| formula | symmetry | theory | mixing energy relative to HgZnTe₂ and HgCdTe₂ in the P4̄m2 structure [meV atom⁻¹] |
|---|---|---|---|
| ordered Hg₀.₅Zn₀.₂₅Cd₀.₂₅Te | I4̄2m | revPBE+D3(BJ) | -2.399 |